Computed values

According to DFT (r2SCAN), HfMn2C2 (P63/mmc) has a formation energy of -0.3 eV/atom.